Simulation summary

Q: What does r2SCAN give for P_Hf in ferroelectric orthorhombic hafnium dioxide?
A: The distance from the P atom to its nearest neighbour, O (charge +1) is 1.55 Å, the displacement of the P atom from the lattice site (charge +1) is 0.75 Å, the distance from the P atom to its nearest neighbour, O (charge -1) is 1.65 Å and the displacement of the P atom from the lattice site (charge -1) is 0.58 Å.

Q: What does r2SCAN give for P_O in argutite (germanium oxide)?
A: The distance from the P atom to its nearest neighbour, O (charge +5) is 1.61 Å, the displacement of the P atom from the lattice site (charge +5) is 1.45 Å, the distance from the P atom to its nearest neighbour, O (charge +3) is 1.65 Å, the displacement of the P atom from the lattice site (charge +3) is 1.25 Å, the distance from the P atom to its nearest neighbour, Ge (charge 0) is 2.12 Å and the displacement of the P atom from the lattice site (charge 0) is 0.38 Å.